First-principles data

Within PBEsol, the Al2PtSr(11-20) surface (space group R-3m, No. 166) (film thickness 4.3 Å) is found to have a density of electronic states g(E) within roughly 0.2 eV on either side of the Fermi level of 0.588 states/eV per atom.
Within r²SCAN, AlCa2Si (space group Amm2, No. 38) is found to have a density of electronic states g(E) within roughly 0.2 eV on either side of the Fermi level of 0.301 states/eV per atom and an average band velocity magnitude at EF of 4.465 10⁵ m/s.
AuIr2Si2 (space group I4/mmm, No. 139) was studied in HSE06, where its density of electronic states g(E) within roughly 0.2 eV on either side of the Fermi level equals 0.135 states/eV per atom.
Within r²SCAN, the (110) surface of ZrTiPd2 (space group P4/mmm) (13.0 Å film) is found to have a density of electronic states g(E) within roughly 0.2 eV on either side of the Fermi level of 0.913 states/eV per atom.